First-principles data

| Formula | Symmetry | Case | Theory | Result |
|---|---|---|---|---|
| Br2InP2V | Pm | - | PBE+D3(BJ) | cell volume per atom 21.1 Å³/atom |
| Al3As2Sb | I-4m2 | - | PBE+D4 | cell volume per atom 24.8 Å³/atom |
| Mn2ZrTiO6 | R3 | +1% uniaxial strain along [1-100] | PBEsol | largest on-site spin moment 3.963 μ_B; E(ε) − E(0) 0.582 meV per atom; uniaxial stress (+ tensile, − compressive) 1.702 GPa |
| AuBi3 | P4/mmm | at 3 GPa | PBE+D3(BJ) | density of states within about 0.2 eV of the Fermi energy 0.451 states/eV per atom; Fermi-surface average of vF 11.14 10⁵ m/s |
| HfO6Sn2Ti | P4/mmm | - | r²SCAN | mh* (harmonic average over directions) 0.367 m₀ |
| Y2Sc2InN5 | R3m | -1.5% uniaxial strain along [0001] | RPBE | mh* (harmonic average over directions) 0.599 m₀ |
| Bi2MnTe4 | - | two-dimensional (2D) nanosheet | PBE | computed E_gap 0.76 eV |
| Pb8S3Se5 | Pm | +1.6% biaxial strain in the (001) plane, other dimensions held | PBEsol | mh* (harmonic average over directions) 0.137 m₀ |